Simulation summary

HfO2 (space group Pca21), vacancy of Hf next to interstitial H, in its lowest form at each charge
functional: r²SCAN
remark: not checked against measurements
transition level above valence band (-1/-3): 0.82 eV
pressure coefficient of the transition level's height above the valence band (-1/-3): 8 meV/GPa
pressure coefficient of the transition level's depth below the conduction band (-1/-3): 3 meV/GPa